Calculated properties

Formula  Symmetry  Theory  Remark  Direct absorption onset at α = 1 μm⁻¹ [eV]  Computed onset energy in excess of the band gap Eg [eV]  Direct absorption onset at α = 10 μm⁻¹ [eV]  Absorption coefficient at 589 nm from direct transitions [per μm]  Limiting efficiency of a 0.5-micrometre-thick solar cell based on the direct absorption spectrum [%]
KNa2CrF6  #14  r²SCAN+U shifted to the HSE06 gap  -  6.10  0.06  8.64  0.00  0.0
RbKSiS3  C2/m  r²SCAN+rVV10 shifted to the HSE06 gap  -  4.43  0.59  4.97  0.00  0.0
NaO3  #44  r²SCAN shifted to the HSE06 gap  -  3.46  0.13  3.46  0.00  0.7
Mn4Nb2O9  #9  r²SCAN+U shifted to the HSE06 gap  -  3.47  0.06  3.70  0.00  1.4
C6H6N2O8U  Pc  r²SCAN+rVV10 shifted to the HSE06 gap  -  4.06  0.03  4.65  0.00  0.0
Na2BaHfF8  P2/m  r²SCAN shifted to the HSE06 gap  -  7.95  0.75  9.40  0.00  0.0
LiPmGeO4  #60  r²SCAN shifted to the HSE06 gap  4f levels left out  6.18  0.07  6.73  0.00  0.0
Cs2Cu3VF12  #12  r²SCAN+U shifted to the HSE06 gap  -  3.56  0.27  3.76  0.00  1.2
RbNaHfBr6  #163  r²SCAN+rVV10 shifted to the HSE06 gap  -  4.74  0.04  4.82  0.00  0.0
NpOI  #129  r²SCAN+rVV10 shifted to the HSE06 gap  -  2.94  0.12  2.97  0.00  5.1
Co2As2O7  #1  r²SCAN+U shifted to the HSE06 gap  -  4.24  0.49  5.25  0.00  0.1
FrEuCl3  P4/mbm  r²SCAN+rVV10 shifted to the HSE06 gap  -  3.24  0.33  4.39  0.00  2.6
Rb2TaOCl5  #107  r²SCAN+rVV10 shifted to the HSE06 gap  -  4.35  0.44  4.78  0.00  0.0
CsRb2H3  P-3m1  r²SCAN+rVV10 shifted to the HSE06 gap  -  3.57  0.03  3.94  0.00  1.0
KLa5S8  #82  r²SCAN shifted to the HSE06 gap  -  3.18  0.28  3.47  0.00  3.5
Al2VBr8  #12  r²SCAN+U+rVV10 shifted to the HSE06 gap  -  5.17  1.05  5.50  0.00  0.0
BaGa2Ge2O8  #14  r²SCAN shifted to the HSE06 gap  -  5.63  0.31  6.14  0.00  0.0
Cu2RuO5  P4mm  r²SCAN+rVV10 shifted to the HSE06 gap  -  3.17  0.00  3.29  0.00  3.0
NpOF4  I4/m  r²SCAN+rVV10 shifted to the HSE06 gap  -  4.91  1.00  4.97  0.00  0.0
Rb2SiS3  C2/m  r²SCAN+rVV10 shifted to the HSE06 gap  -  4.52  0.61  4.97  0.00  0.0
C12H18MoN6O3  #148  r²SCAN+rVV10 shifted to the HSE06 gap  -  4.95  0.04  5.38  0.00  0.0
Pb2Zn3(PO4)2(TeO3)2  #14  r²SCAN shifted to the HSE06 gap  -  4.96  0.72  5.30  0.00  0.0
MgTe  #136  r²SCAN+rVV10 shifted to the HSE06 gap  -  3.43  0.12  4.13  0.00  1.5
C10H10N2O7S2Zn2  #15  r²SCAN+rVV10 shifted to the HSE06 gap  -  3.58  0.25  4.59  0.00  0.8
CaCu2V2O8  P21/c  r²SCAN shifted to the HSE06 gap  -  3.49  0.03  3.54  0.00  1.3
BaCaF4  #123  r²SCAN shifted to the HSE06 gap  -  8.52  0.31  10.24  0.00  0.0
V(C4O4)F·2H2O  P21/c  r²SCAN+U+rVV10 shifted to the HSE06 gap  -  3.15  0.18  4.29  0.00  2.1
MnH3C7O3  #2  r²SCAN+rVV10 shifted to the HSE06 gap  -  3.87  0.00  3.88  0.00  0.1
Na2TlSbCl6  #146  r²SCAN+rVV10 shifted to the HSE06 gap  -  4.17  0.10  4.23  0.00  0.0
LiLa2VO6  P-1  r²SCAN shifted to the HSE06 gap  -  4.61  0.14  5.28  0.00  0.0
LiVP2O7  #4  r²SCAN+U shifted to the HSE06 gap  -  3.37  0.06  5.25  0.00  1.4
GdMgB5O10  #14  r²SCAN shifted to the HSE06 gap  -  7.84  0.05  9.97  0.00  0.0